{"formula": "wurtzite AlN", "sg": "P6_3mc, hexagonal", "case": "calcium–lithium defect pair (CaAl–LiAl), charge 0, spin 1/2, about C1 symmetry, nucleus: Li with 4 N at 1.87 to 2.04 Å, part of the defect, 2.04 Å from the atom with the most spin", "xc": "PBEsol on HSE06 geometries", "⁷Li Fermi contact coupling A_iso [MHz]": -1.31, "lithium-7 axial hyperfine parameter (A∥ − a_iso)/2 [MHz]": -2.27, "Voronoi spin population of the atom [electrons]": 0.051}